First-principles data

Q: What does r²SCAN give for MgTiCu2 [Fm-3m]?
A: The density is 5.76 g/cm³, the energy above competing phases is 45 meV/atom, the cohesive energy is 3.63 eV/atom and the states at Fermi level is 0.50 per eV per atom.

Q: What does r2SCAN+rVV10 give for RhScSe [F$\bar{4}$3m]?
A: The density is 6.88 g/cm³, the energy above competing phases is 216 meV/atom, the cohesive energy is 5.41 eV/atom and the states at Fermi level is 0.01 per eV per atom.

Q: What does GGA-PBE give for dicalcium stannate (Ca$_2$SnO$_4$) [Pbam]?
A: The density is 4.64 g/cm³, the energy above competing phases is -27 meV/atom and the cohesive energy is 5.25 eV/atom.

Q: What does r2SCAN+rVV10 give for CrCsSe$_2$ [R$\bar{3}$m]?
A: The density is 5.50 g/cm³, the energy above competing phases is -18 meV/atom and the cohesive energy is 3.58 eV/atom.

Task: estimate the r2SCAN+rVV10 result for Ta$_4$C$_3$O$_2$ [R$\bar{3}$m].
Answer: density 12.85 g/cm³, cohesive energy 8.22 eV/atom and states at Fermi level 0.02 per eV per atom

Q: What does r²SCAN give for Ba3CaNb2O9 [P-3m1]?
A: The density is 5.87 g/cm³, the energy above competing phases is -57 meV/atom and the cohesive energy is 6.36 eV/atom.

Task: estimate the r²SCAN result for La$_2$C$_2$Sb [C2/m].
Answer: density 5.81 g/cm³, cohesive energy 5.87 eV/atom and states at Fermi level 0.339 per eV per atom

Q: What does r²SCAN give for VNaH$_4$ [P$\bar{6}$]?
A: The density is 2.60 g/cm³, the energy above competing phases is 59 meV/atom and the cohesive energy is 2.69 eV/atom.

Q: What does r²SCAN give for Fe3O5 [C2/c]?
A: The density is 5.10 g/cm³ and the cohesive energy is 5.07 eV/atom.

Task: estimate the r2SCAN+U result for CrCaF$_6$ [R$\bar{3}$].
Answer: density 3.00 g/cm³ and energy above competing phases -20 meV/atom

Q: What does r²SCAN give for lithium zirconium nitride (Li$_2$ZrN$_2$) [P$\bar{3}$m1]?
A: The density is 4.37 g/cm³.

Task: estimate the rev-vdW-DF2 result for TiGeI$_6$ [R$\bar{3}$].
Answer: density 4.70 g/cm³

Task: estimate the r²SCAN result for CaLaMn2Ge4 [I-4m2].
Answer: density 5.76 g/cm³, cohesive energy 4.08 eV/atom and states at Fermi level 0.332 per eV per atom

Q: What does GGA-PBE give for VPb$_2$Cl$_6$ [Fm$\bar{3}$m]?
A: The density is 5.15 g/cm³, the energy above competing phases is 169 meV/atom, the cohesive energy is 3.25 eV/atom and the states at Fermi level is 0.31 per eV per atom.

Q: What does r²SCAN give for Ni$_3$W$_3$BP$_2$ [P$\bar{6}$]?
A: The density is 12.77 g/cm³, the energy above competing phases is 69 meV/atom, the cohesive energy is 5.99 eV/atom and the states at Fermi level is 0.51 per eV per atom.

Task: estimate the r2SCAN+U result for Mo$_2$KO$_6$ [P4/m].
Answer: density 4.67 g/cm³, energy above competing phases 34 meV/atom and states at Fermi level 0.12 per eV per atom

Task: estimate the r2SCAN+rVV10 result for manganic oxide (Mn$_2$O$_3$) [R$\bar{3}$].
Answer: density 5.28 g/cm³, energy above competing phases -1 meV/atom and cohesive energy 5.22 eV/atom
Experimentally, Mn2O3 (phase not stated) has a cohesive energy of 4.71 eV per atom (heats of formation). Experimentally, Mn2O3 (α, Ia-3) has a density of 4.89 g/cm³ (298 K).

Q: What does r²SCAN give for MoTaTiB$_7$ [R$\bar{3}$m]?
A: The density is 7.67 g/cm³, the energy above competing phases is 45 meV/atom, the cohesive energy is 6.83 eV/atom and the states at Fermi level is 0.25 per eV per atom.

Task: estimate the GGA-PBE result for FeCuLiF$_6$ [P4$_2$nm].
Answer: density 3.87 g/cm³, energy above competing phases 27 meV/atom, cohesive energy 4.00 eV/atom and states at Fermi level 0.38 per eV per atom

Task: estimate the r²SCAN result for Hf$_2$BI [P6$_3$/mmc].
Answer: density 10.57 g/cm³, energy above competing phases 141 meV/atom, cohesive energy 5.67 eV/atom and states at Fermi level 0.23 per eV per atom

Task: estimate the r²SCAN result for Si$_2$P$_2$Se [Cmc2$_1$].
Answer: density 3.06 g/cm³, energy above competing phases 31 meV/atom and cohesive energy 3.97 eV/atom

Q: What does GGA-PBE give for CoFeB [Ima2]?
A: The density is 7.83 g/cm³, the energy above competing phases is 3 meV/atom, the cohesive energy is 5.69 eV/atom and the states at Fermi level is 0.62 per eV per atom.

Q: What does r²SCAN give for BeTi$_4$Si$_3$ [I4/mcm]?
A: The density is 4.16 g/cm³, the energy above competing phases is 113 meV/atom, the cohesive energy is 5.19 eV/atom and the states at Fermi level is 0.62 per eV per atom.

Q: What does r2SCAN+D4 give for IrTeBr [Pmmn]?
A: The density is 8.63 g/cm³ and the energy above competing phases is 31 meV/atom.